Simulation summary

SiMe3(NMe2) adsorbed on GaN(10-10), with one NH2 on each top Ga and one H on each top N, adsorbed without dissociation, 1.01/nm²
functional: r2SCAN+rVV10
smallest H-acceptor separation among surface-donated N-H···N hydrogen bonds: 2.25 Å